Relaxed structures from a DFT study of these cases:
- Se on Si's site with added H near the interface of SiO2 on Si(001)
- Se on Si's site near the interface of SiO2 on Si(001)

They can include metastable forms and reference structures, such as a clean host or a free molecule. Learned potentials proposed many of the starting structures, and made any amorphous part.

A periodic cell (H7O86SeSi165, charge +3), relaxed in r2SCAN:
259
Lattice="12.1738 0 0 0 12.1738 0 -0.3008 0.1299 29.8115" pbc="T T T"
O 5.982 6.065 0.094
Si 9.371 11.24 0.097
O 3.817 1.383 0.208
Si 2.471 8.943 0.385
Si 2.266 0.918 0.519
O 10.421 10.069 0.461
Si 4.494 5.547 0.624
Si 11.741 7.666 0.615
Si 7.124 10.56 0.61
Si 5.296 1.916 0.684
Si 11.915 3.903 0.709
Si 7.472 6.611 0.652
Si 9.568 3.272 0.87
O 9.898 0.279 1.019
Si 2.331 10.977 1.662
Si 3.529 7.337 1.809
Si 6.122 0.072 1.906
Si 1.121 2.43 1.929
Si 7.213 8.585 1.913
Si 10.915 9.421 1.904
Si 8.423 4.955 2.016
Si 12.113 5.858 1.969
Si 4.83 3.732 2.058
Si 9.671 1.387 2.202
Si 0.522 10.414 3.14
Si 4.182 11.556 3.125
Si 1.775 6.636 3.24
Si 5.336 8.007 3.221
Si 2.924 3.138 3.294
Si 9.047 9.09 3.313
Si 7.809 0.685 3.416
Si 11.589 1.783 3.433
Si 6.652 4.279 3.394
Si 10.254 5.55 3.366
Si 3.552 1.217 4.539
Si 1.131 8.547 4.519
Si 6.001 6.178 4.622
Si 4.761 9.801 4.609
Si 10.882 3.678 4.675
Si 2.372 4.914 4.703
Si 9.658 7.339 4.739
Si 8.449 10.96 4.651
Si -0.042 12.105 4.701
Si 7.211 2.476 4.773
Si 2.936 9.156 5.947
Si 1.786 0.608 5.992
Si 5.333 1.83 6.001
Si 0.527 4.304 6.024
Si 4.211 5.525 6.016
Si 7.807 6.736 6.04
Si 11.528 7.972 5.994
Si 6.602 10.369 5.993
Si 10.267 11.559 6.026
Si 9.07 3.071 6.061
Si 1.147 2.453 7.343
Si 3.575 7.354 7.35
Si 9.674 1.23 7.382
Si 4.785 3.675 7.36
Si 8.432 4.903 7.393
Si -0.07 6.136 7.363
Si 7.213 8.559 7.392
Si 10.881 9.755 7.395
Si 2.363 10.966 7.355
Si 5.99 12.192 7.363
Si 7.826 0.639 8.713
Si 11.505 1.857 8.724
Si 2.964 3.07 8.71
Si 6.606 4.264 8.741
Si 10.277 5.523 8.722
Si 1.758 6.726 8.714
Si 5.391 7.939 8.744
Si 0.531 10.405 8.726
Si 4.169 11.573 8.729
Si 9.048 9.155 8.757
Si 1.126 8.552 10.047
Si -0.074 0.053 10.101
Si 3.569 1.248 10.074
Si 7.241 2.454 10.1
Si 10.89 3.697 10.084
Si 2.378 4.899 10.071
Si 6.003 6.1 10.106
Si 9.629 7.296 10.11
Si 4.8 9.764 10.098
Si 8.434 11.006 10.088
Si 5.401 1.832 11.429
Si 0.594 4.251 11.441
Si 11.475 7.979 11.416
Si 2.923 9.173 11.411
Si 10.254 11.649 11.442
Si 1.749 0.664 11.457
Si 9.072 3.098 11.455
Si 4.179 5.451 11.486
Si 7.817 6.682 11.501
Si 6.609 10.407 11.455
Si 12.007 6.072 12.687
Si 3.676 7.388 12.731
Si 9.684 1.309 12.832
Si 4.838 3.622 12.84
Si 7.186 8.556 12.77
Si 10.797 9.785 12.753
Si 2.347 10.985 12.767
Si 6.004 12.227 12.833
Si 1.176 2.47 12.888
Si 8.442 4.857 12.897
Si 0.475 10.371 14.035
Si 8.969 9.219 14.122
Si 4.151 11.557 14.142
Si 7.836 0.754 14.168
Si 11.505 1.902 14.235
Si 3.072 2.949 14.243
Si 10.335 5.522 14.203
Si 5.394 7.992 14.201
Si 6.598 4.208 14.282
Se 1.729 6.685 14.259
Si 9.671 7.409 15.431
Si 5.99 6.145 15.477
Si 8.367 11.078 15.453
Si -0.101 12.15 15.459
Si 1.012 8.665 15.574
Si 4.794 9.799 15.579
Si 3.601 1.081 15.673
Si 10.894 3.728 15.66
Si 2.587 4.762 15.663
Si 7.153 2.386 15.764
Si 7.922 6.591 16.693
Si 1.778 0.074 16.846
Si 2.867 9.322 16.831
Si 6.459 10.946 16.819
Si 10.266 11.441 16.754
Si 8.864 3.554 16.935
Si 0.683 4.222 16.924
Si 11.179 8.451 16.881
Si 5.553 1.059 17.037
Si 4.369 5.566 17.049
O 8.295 5.074 17.181
O 10.728 9.95 17.277
O 2.282 10.759 17.333
H 4.782 4.274 17.675
O 0.616 5.806 17.738
H 1.491 6.237 17.793
H 10.037 0.145 17.93
O 7.823 7.632 17.935
O 2.999 8.287 18.11
O 1.276 0.735 18.242
O 1.04 3.312 18.205
O 6.919 10.18 18.202
O 11.348 7.807 18.375
O 9.239 3.087 18.454
Si 4.156 7.282 18.703
O 10.53 5.352 18.922
O 5.5 8.142 18.936
Si 7.022 8.697 18.854
Si 11.721 6.389 18.986
Si 1.602 2.056 19.099
Si 4.624 1.346 19.239
O 3.21 2.196 19.237
Si 9.704 4.115 19.629
O 4.329 12.009 19.785
O 3.74 6.629 20.117
O 5.642 2.141 20.203
O 0.503 6.442 20.236
O 7.824 8.799 20.238
O 8.468 4.745 20.412
O 0.805 1.977 20.49
O 10.781 3.39 20.534
H 2.137 11.028 20.596
O 6.089 5.726 20.801
O 8.027 1.45 21.043
O 10.616 0.847 21.148
O 8.745 11.124 21.12
Si 3.473 11.401 21.061
Si 11.553 2.17 21.243
Si 4.713 6.348 21.413
Si 6.596 2.03 21.517
Si 7.312 4.958 21.523
Si 8.123 9.699 21.564
Si 9.125 0.422 21.652
O 4.197 10.111 21.701
Si 0.562 6.953 21.79
O 1.792 7.99 21.918
O 6.818 3.524 22.087
O 11.306 7.639 22.066
O 3.377 0.393 22.174
O 5.083 7.717 22.164
O 6.716 9.854 22.323
O 4.017 5.247 22.353
O 9.186 9.017 22.545
O 5.896 1.087 22.637
H 1.773 8.613 22.649
Si 5.238 9.266 22.597
O 0.757 5.619 22.664
O 11.789 2.635 22.763
O 7.814 5.865 22.761
Si 4.366 1.147 23.21
O 3.931 2.694 23.161
O 9.987 4.566 23.215
O 9.021 0.529 23.258
Si 10.385 8.23 23.259
Si 3.892 4.229 23.611
Si 10.996 3.496 23.893
Si 8.969 5.643 23.88
O 9.76 7.025 24.14
Si 1.076 5.27 24.215
O 11.323 9.14 24.221
O 4.967 9.414 24.189
O 2.462 4.478 24.308
O 11.289 0.225 24.454
Si 9.837 0.916 24.597
O 4.254 0.439 24.663
O 5.062 4.497 24.698
O 10.076 2.506 24.764
O -0.092 4.299 24.782
O 1.7 11.984 24.941
O 1.139 6.666 25.013
O 4.818 7.036 25.116
O 8.38 5.092 25.262
Si 5.441 8.49 25.447
O 7.069 8.485 25.576
Si 0.225 12.157 25.595
Si 3.091 12.268 25.744
Si 11.189 9.38 25.84
O 9.042 0.417 25.882
Si 4.96 5.615 25.871
O 9.591 9.426 26.061
O -0.233 10.751 26.297
O 0.32 1.322 26.542
Si 1.121 7.371 26.475
O 2.266 8.517 26.476
O 11.867 8.131 26.635
Si 8.079 9.249 26.599
O 2.915 1.388 26.71
Si 7.751 5.054 26.746
O 3.32 10.994 26.704
O 3.682 5.257 26.769
O 6.292 5.748 26.763
O 7.45 10.726 26.819
O 4.825 8.956 26.873
O 7.449 3.531 27.169
Si 3.33 9.471 27.237
Si 8.264 12.076 27.179
Si 1.564 1.925 27.437
O 1.757 3.544 27.601
O 1.384 6.2 27.579
O 7.254 1.012 27.754
Si 2.479 5 27.806
O 8.749 5.839 27.758
O 8.19 8.443 27.992
O 9.326 11.725 28.349
Si 7.279 2.497 28.389
Si 8.753 7.13 28.77
O 3.021 9.376 28.826
O 1.275 1.205 28.864
H -0.151 4.275 29.116
O 5.891 2.609 29.234
H 6.028 10.47 29.185
O 8.559 2.774 29.333
O 3.154 5.149 29.275
O 10.28 7.402 29.311
O 0.677 8.447 29.802

A periodic cell (H7O86SeSi165, charge +2, net moment 1 μB), relaxed in r2SCAN:
259
Lattice="12.1738 0 0 0 12.1738 0 -0.3008 0.1299 29.8115" pbc="T T T"
O 0.969 8.332 -0.003
O 5.974 6.076 0.098
Si 9.36 11.254 0.107
O 3.807 1.397 0.209
Si 2.462 8.957 0.398
Si 2.256 0.932 0.527
O 10.413 10.085 0.468
Si 4.487 5.559 0.632
Si 11.731 7.68 0.622
Si 7.114 10.572 0.619
Si 5.286 1.931 0.687
Si 11.905 3.915 0.717
Si 7.464 6.621 0.66
Si 9.559 3.286 0.879
O 9.887 0.297 1.022
Si 2.319 10.991 1.669
Si 3.52 7.347 1.816
Si 6.112 0.087 1.91
Si 1.111 2.443 1.937
Si 7.205 8.595 1.92
Si 10.906 9.434 1.912
Si 8.415 4.969 2.024
Si 12.103 5.872 1.974
Si 4.822 3.743 2.064
Si 9.661 1.401 2.209
Si 0.512 10.427 3.15
Si 4.17 11.57 3.13
Si 1.765 6.648 3.247
Si 5.327 8.017 3.228
Si 2.915 3.151 3.301
Si 9.038 9.101 3.32
Si 7.8 0.697 3.421
Si 11.579 1.795 3.44
Si 6.644 4.291 3.4
Si 10.247 5.562 3.375
Si 3.542 1.231 4.544
Si 1.122 8.558 4.527
Si 5.993 6.188 4.628
Si 4.748 9.814 4.611
Si 10.871 3.689 4.684
Si 2.362 4.926 4.711
Si 9.649 7.351 4.748
Si 8.438 10.971 4.656
Si 12.122 12.119 4.708
Si 7.202 2.489 4.778
Si 1.777 0.621 5.998
Si 5.326 1.845 6.004
Si 0.518 4.314 6.032
Si 4.202 5.537 6.023
Si 7.798 6.744 6.048
Si 11.52 7.982 6.003
Si 2.927 9.166 5.954
Si 6.587 10.38 5.994
Si 10.257 11.571 6.032
Si 9.059 3.081 6.07
Si 5.981 0.033 7.361
Si 9.667 1.24 7.391
Si 1.14 2.464 7.352
Si 4.776 3.687 7.367
Si 8.421 4.911 7.405
Si 12.093 6.144 7.372
Si 3.565 7.363 7.359
Si 7.193 8.57 7.389
Si 10.872 9.768 7.399
Si 2.355 10.979 7.358
Si 7.815 0.647 8.719
Si 11.497 1.871 8.734
Si 2.957 3.083 8.719
Si 10.266 5.531 8.734
Si 1.749 6.733 8.722
Si 9.027 9.165 8.745
Si 0.524 10.419 8.73
Si 4.166 11.587 8.726
Si 6.593 4.275 8.755
Si 5.381 7.943 8.755
Si 1.113 8.564 10.046
Si -0.076 0.068 10.109
Si 3.567 1.259 10.076
Si 7.235 2.462 10.108
Si 10.894 3.708 10.101
Si 2.369 4.907 10.085
Si 5.98 6.101 10.131
Si 9.6 7.317 10.098
Si 4.788 9.78 10.092
Si 8.422 11.008 10.087
Si 5.398 1.835 11.438
Si 11.438 7.996 11.386
Si 2.922 9.18 11.397
Si 10.243 11.657 11.437
Si 1.751 0.688 11.465
Si 9.069 3.104 11.461
Si 0.586 4.281 11.466
Si 4.156 5.462 11.516
Si 7.808 6.68 11.508
Si 6.601 10.396 11.454
Si 12.024 6.142 12.683
Si 10.784 9.795 12.743
Si 9.683 1.313 12.833
Si 3.588 7.396 12.759
Si 7.152 8.538 12.784
Si 2.339 10.989 12.752
Si 6.002 12.215 12.83
Si 1.192 2.493 12.909
Si 4.83 3.617 12.857
Si 8.453 4.86 12.911
Si 0.459 10.411 14.024
Si 8.955 9.212 14.11
Si 4.164 11.488 14.129
Si 7.835 0.745 14.167
Si 11.508 1.913 14.232
Si 10.361 5.529 14.198
Se 1.672 6.741 14.181
Si 5.356 7.942 14.213
Si 3.105 2.884 14.283
Si 6.604 4.199 14.287
Si 9.67 7.41 15.419
Si 8.37 11.068 15.448
Si 5.981 6.113 15.507
Si 1.014 8.667 15.477
Si -0.098 12.171 15.462
Si 3.622 0.996 15.648
Si 4.803 9.756 15.585
Si 10.952 3.737 15.655
Si 7.165 2.377 15.764
Si 2.786 4.43 15.965
Si 7.932 6.579 16.684
Si 10.277 11.425 16.747
Si 11.214 8.444 16.827
Si 2.851 9.273 16.791
Si 6.463 10.931 16.815
Si 1.794 12.204 16.849
Si 8.902 3.547 16.912
Si 5.552 1.042 17.035
Si 0.757 4.111 16.984
O 8.328 5.065 17.163
Si 4.526 5.413 17.203
O 10.758 9.935 17.259
O 2.261 10.698 17.338
H 1.447 6.289 17.591
O 0.645 5.747 17.709
H 10.035 0.109 17.935
O 7.818 7.599 17.949
H 5.266 4.356 17.954
O 2.994 8.181 18.037
O 1.307 0.7 18.248
O 6.941 10.166 18.197
O 11.41 7.774 18.311
O 9.251 3.069 18.439
O 0.857 3.265 18.365
Si 4.18 7.238 18.687
Si 7.022 8.683 18.847
O 10.543 5.328 18.891
Si 11.749 6.351 18.929
O 5.488 8.156 18.927
Si 1.568 2.013 19.141
Si 4.593 1.35 19.232
O 3.178 2.207 19.247
Si 9.731 4.092 19.609
O 4.296 12.017 19.793
O 5.613 2.137 20.208
O 0.471 6.4 20.221
O 3.739 6.716 20.172
O 7.804 8.79 20.246
O 8.496 4.724 20.404
O 10.802 3.36 20.522
O 0.81 1.863 20.552
H 2.124 11.012 20.621
O 6.114 5.744 20.778
O 8.007 1.447 21.047
O 8.718 11.123 21.133
Si 3.461 11.388 21.073
O 10.591 0.83 21.17
H 2.481 7.988 21.241
Si 11.548 2.136 21.256
Si 4.752 6.35 21.424
Si 6.577 2.035 21.511
Si 7.334 4.956 21.5
Si 8.112 9.69 21.568
Si 9.098 0.419 21.666
Si 0.569 6.981 21.748
O 4.209 10.085 21.671
O 1.743 8.076 21.852
O 6.807 3.535 22.067
O 11.331 7.674 22.068
O 3.385 0.363 22.205
O 5.095 7.707 22.209
O 4.051 5.232 22.338
O 6.716 9.847 22.346
O 9.185 9.009 22.538
Si 5.234 9.269 22.613
O 5.892 1.103 22.652
O 0.786 5.675 22.663
O 7.821 5.866 22.743
O 11.778 2.627 22.77
Si 4.362 1.146 23.226
O 3.916 2.692 23.173
O 9.981 4.566 23.212
O 8.999 0.541 23.274
Si 10.397 8.243 23.255
Si 3.894 4.231 23.608
Si 10.995 3.502 23.891
Si 8.971 5.651 23.87
O 9.771 7.027 24.127
Si 1.079 5.301 24.208
O 11.294 9.165 24.236
O 4.96 9.434 24.202
O 2.466 4.505 24.294
O 11.278 0.236 24.462
Si 9.826 0.93 24.604
O 4.254 0.454 24.687
O 5.056 4.508 24.703
O 10.074 2.519 24.773
O -0.087 4.316 24.761
O 1.133 6.671 25.041
O 1.693 12.006 24.954
O 4.809 7.05 25.126
O 8.367 5.113 25.255
Si 5.429 8.507 25.457
O 7.058 8.5 25.589
Si 0.216 12.17 25.602
Si 3.083 12.283 25.759
O 9.034 0.436 25.893
Si 4.947 5.627 25.875
Si 11.177 9.396 25.851
O 9.58 9.441 26.09
O -0.244 10.767 26.309
O 0.308 1.337 26.549
Si 1.112 7.387 26.491
O 2.257 8.53 26.502
O 11.857 8.147 26.646
Si 8.065 9.266 26.614
O 2.905 1.405 26.723
Si 7.744 5.072 26.742
O 3.309 11.011 26.723
O 3.667 5.269 26.77
O 6.281 5.756 26.766
O 7.436 10.745 26.825
O 4.815 8.973 26.883
O 7.45 3.548 27.171
Si 8.254 12.092 27.187
Si 3.321 9.486 27.253
Si 1.551 1.94 27.445
O 1.743 3.561 27.606
O 1.376 6.218 27.601
O 7.245 1.031 27.76
Si 2.468 5.016 27.814
O 8.74 5.864 27.751
O 8.167 8.461 28.009
Si 7.271 2.516 28.393
O 9.313 11.738 28.357
Si 8.741 7.146 28.777
O 3.019 9.393 28.843
O 1.262 1.221 28.872
H -0.164 4.288 29.122
O 5.881 2.627 29.235
H 6.023 10.483 29.19
O 8.55 2.793 29.339
O 3.152 5.156 29.279
O 10.269 7.42 29.314

A periodic cell (H7O86SeSi165, charge +1), relaxed in r2SCAN:
259
Lattice="12.1738 0 0 0 12.1738 0 -0.3008 0.1299 29.8115" pbc="T T T"
O 5.969 6.085 0.097
Si 9.354 11.262 0.112
O 3.801 1.407 0.205
Si 2.456 8.966 0.4
Si 2.251 0.941 0.529
O 10.409 10.096 0.472
Si 4.481 5.567 0.634
Si 11.724 7.689 0.625
Si 7.108 10.581 0.623
Si 5.28 1.94 0.688
Si 11.9 3.925 0.719
Si 7.458 6.63 0.663
Si 9.554 3.297 0.882
O 9.88 0.311 1.018
Si 2.313 11 1.671
Si 3.514 7.356 1.817
Si 6.105 0.097 1.912
Si 1.107 2.453 1.938
Si 7.199 8.603 1.923
Si 10.902 9.444 1.916
Si 8.41 4.979 2.027
Si 12.097 5.881 1.976
Si 4.817 3.752 2.065
Si 9.655 1.411 2.211
Si 4.163 11.581 3.132
Si 5.321 8.026 3.231
Si 0.507 10.436 3.154
Si 2.91 3.16 3.303
Si 1.76 6.657 3.251
Si 9.033 9.11 3.324
Si 7.795 0.707 3.423
Si 11.574 1.804 3.441
Si 6.639 4.301 3.402
Si 10.242 5.571 3.378
Si 3.537 1.241 4.548
Si 1.117 8.567 4.531
Si 5.987 6.196 4.631
Si 4.74 9.825 4.612
Si 10.867 3.697 4.687
Si 2.358 4.935 4.714
Si 8.432 10.981 4.658
Si 12.117 12.13 4.711
Si 7.199 2.5 4.779
Si 9.644 7.36 4.752
Si 1.772 0.632 6.002
Si 5.322 1.858 6.005
Si 0.513 4.323 6.037
Si 4.197 5.547 6.027
Si 11.515 7.992 6.008
Si 2.922 9.176 5.959
Si 6.578 10.392 5.992
Si 10.251 11.581 6.034
Si 9.055 3.089 6.073
Si 7.792 6.752 6.05
Si 5.978 0.047 7.36
Si 9.663 1.248 7.396
Si 1.137 2.474 7.358
Si 4.771 3.697 7.371
Si 8.416 4.919 7.409
Si 12.088 6.152 7.377
Si 3.56 7.372 7.364
Si 7.181 8.581 7.385
Si 10.867 9.779 7.402
Si 2.352 10.991 7.361
Si 7.809 0.658 8.724
Si 11.492 1.881 8.739
Si 2.953 3.095 8.727
Si 10.26 5.54 8.739
Si 1.744 6.741 8.727
Si 9.014 9.177 8.737
Si 0.521 10.432 8.734
Si 4.165 11.603 8.725
Si 6.589 4.285 8.759
Si 5.377 7.952 8.76
Si 1.109 8.575 10.047
Si -0.074 0.081 10.117
Si 3.565 1.27 10.082
Si 7.229 2.472 10.114
Si 10.893 3.717 10.108
Si 2.365 4.916 10.095
Si 5.973 6.107 10.139
Si 9.584 7.333 10.088
Si 4.784 9.796 10.088
Si 8.417 11.015 10.088
Si 5.393 1.849 11.449
Si 11.419 8.007 11.368
Si 2.926 9.191 11.39
Si 10.24 11.666 11.436
Si 1.752 0.706 11.478
Si 9.064 3.116 11.466
Si 0.578 4.296 11.474
Si 4.153 5.474 11.525
Si 7.805 6.686 11.512
Si 6.598 10.399 11.457
Si 12.005 6.17 12.662
Si 10.787 9.804 12.738
Si 2.34 10.995 12.748
Si 9.682 1.32 12.832
Si 3.585 7.413 12.751
Si 7.145 8.539 12.792
Si 6.002 12.22 12.828
Si 1.209 2.516 12.924
Si 4.808 3.623 12.872
Si 8.45 4.868 12.922
Si 0.461 10.419 14.024
Se 1.656 6.76 14.138
Si 8.958 9.216 14.105
Si 4.17 11.478 14.124
Si 7.835 0.751 14.167
Si 11.509 1.923 14.223
Si 10.369 5.531 14.199
Si 5.353 7.926 14.22
Si 3.1 2.92 14.338
Si 6.594 4.208 14.289
Si 9.676 7.414 15.412
Si 8.373 11.071 15.445
Si 5.967 6.104 15.533
Si 1.019 8.674 15.464
Si -0.093 12.181 15.452
Si 3.626 1 15.619
Si 4.807 9.749 15.575
Si 10.99 3.739 15.655
Si 7.171 2.387 15.764
Si 2.789 4.496 15.98
Si 7.936 6.58 16.672
Si 10.285 11.426 16.738
Si 11.226 8.45 16.815
Si 2.853 9.282 16.784
Si 6.46 10.931 16.808
Si 1.806 12.218 16.834
Si 8.93 3.553 16.898
Si 5.545 1.046 17.022
Si 0.821 4.062 16.988
O 8.361 5.073 17.153
Si 4.534 5.362 17.242
O 10.757 9.935 17.26
O 2.275 10.714 17.331
H 1.338 6.303 17.38
O 0.633 5.713 17.709
H 10.04 0.11 17.926
O 7.829 7.598 17.945
H 5.386 4.422 18.039
O 3.017 8.211 18.04
O 1.314 0.719 18.233
O 6.938 10.162 18.191
O 11.436 7.771 18.295
O 9.266 3.076 18.433
O 0.822 3.283 18.428
Si 4.182 7.229 18.669
Si 7.023 8.677 18.837
O 10.541 5.345 18.925
Si 11.771 6.344 18.913
O 5.498 8.141 18.938
Si 1.559 2.021 19.147
Si 4.588 1.358 19.222
O 3.17 2.203 19.279
Si 9.735 4.095 19.608
O 4.309 12.022 19.797
O 5.612 2.141 20.204
O 0.476 6.406 20.221
O 3.736 6.732 20.171
O 7.806 8.792 20.24
O 8.49 4.71 20.408
O 10.788 3.351 20.537
O 0.803 1.832 20.563
H 2.129 11.013 20.611
O 6.112 5.751 20.784
O 8.002 1.454 21.056
O 8.705 11.126 21.139
Si 3.466 11.392 21.063
O 10.584 0.823 21.188
H 2.477 7.981 21.22
Si 11.545 2.128 21.257
Si 4.744 6.358 21.414
Si 6.568 2.041 21.508
Si 7.329 4.955 21.498
Si 8.108 9.686 21.561
Si 9.088 0.42 21.672
Si 0.573 6.981 21.739
O 4.21 10.091 21.673
O 1.761 8.061 21.859
O 6.794 3.54 22.073
O 11.342 7.686 22.071
O 3.378 0.36 22.206
O 5.088 7.704 22.222
O 4.046 5.234 22.331
O 6.717 9.837 22.351
O 9.186 9.012 22.534
Si 5.231 9.268 22.61
O 5.884 1.109 22.652
O 0.773 5.676 22.664
O 7.821 5.864 22.744
O 11.78 2.622 22.775
Si 4.354 1.149 23.22
O 3.904 2.694 23.177
O 9.985 4.568 23.214
Si 10.398 8.248 23.249
O 8.985 0.54 23.283
Si 3.89 4.237 23.6
Si 10.998 3.502 23.889
Si 8.973 5.655 23.866
O 9.773 7.031 24.123
Si 1.075 5.304 24.205
O 11.287 9.172 24.239
O 4.956 9.44 24.202
O 2.465 4.517 24.294
O 11.269 0.237 24.465
Si 9.819 0.935 24.605
O 4.247 0.459 24.686
O 5.052 4.514 24.697
O 10.072 2.523 24.774
O -0.086 4.315 24.764
O 1.125 6.674 25.041
O 1.685 12.01 24.955
O 4.799 7.057 25.131
O 8.372 5.121 25.256
Si 5.422 8.514 25.456
O 7.051 8.505 25.593
Si 0.208 12.174 25.603
Si 3.076 0.115 25.755
O 9.032 0.446 25.9
Si 4.943 5.63 25.87
Si 11.171 9.4 25.852
O 9.575 9.446 26.095
O -0.25 10.771 26.313
Si 1.107 7.392 26.489
O 2.251 8.536 26.5
O 0.301 1.342 26.55
O 11.853 8.152 26.648
Si 8.058 9.273 26.616
O 2.899 1.41 26.722
Si 7.743 5.08 26.739
O 3.301 11.017 26.722
O 3.666 5.268 26.771
O 6.278 5.76 26.76
O 7.43 10.753 26.824
O 4.809 8.981 26.883
O 7.448 3.555 27.171
Si 8.248 12.099 27.19
Si 3.314 9.493 27.252
Si 1.545 1.945 27.446
O 1.738 3.566 27.607
O 1.374 6.224 27.6
O 7.24 1.039 27.762
Si 2.466 5.02 27.814
O 8.734 5.874 27.752
O 8.159 8.469 28.012
Si 7.266 2.526 28.395
O 9.306 11.742 28.36
Si 8.734 7.154 28.781
O 3.011 9.4 28.842
O 1.257 1.226 28.872
H -0.171 4.298 29.123
O 5.874 2.637 29.233
H 6.022 10.493 29.191
O 8.544 2.803 29.341
O 3.149 5.162 29.279
O 10.262 7.43 29.315
O 0.661 8.471 29.808
